formula	functional	remark	energy change on dissociation at 0 K [eV]
WO + NH₂⁺ product channel in the gas-phase dissociation of WO(NH₂)⁺	ωB97M-V//ωB97X-D3(BJ)	not checked against measurements; a ground state's spin is unsure	7.25
gas-phase dissociation Si(NMe2)4⁺ → Si(NMe2)3⁺ + NMe2	ωB97M-V//ωB97X-D3(BJ)	not checked against measurements	1.81